[rev-vdW-DF2] atomic O coadsorbed with 7.5 preadsorbed C atoms per nm² on Rh(211), in-plane cell area 1.07 nm² (remark: the surface itself rearranges; the search may have missed a lower arrangement of the layer; may include a further rebuilding of the surface): shortest adsorbate-to-substrate O–Rh bond distance = 1.98 angstrom
[rev-vdW-DF2] Rh(acac)3 adsorbed on Al/Rh-terminated RhAl(110), acac: acetylacetonate: shortest adsorbate-to-substrate O–Rh bond distance = 2.25 angstrom